Calculated properties

[r²SCAN+rVV10] initially bare Ag(111), after adsorbing 13.9 O per nm², 0.86 nm² cell (remark: a rebuilt layer, which a real surface needn't reach; from a provisional projection): mean ICOHP in the starting surface of the silver–silver back bonds that remain intact, surface Ag subsequently bonded to 1 added O = -0.61 eV, bond-averaged ICOHP for intact back bonds from surface Ag with 1 added O to neighboring Ag, after modification = -0.56 eV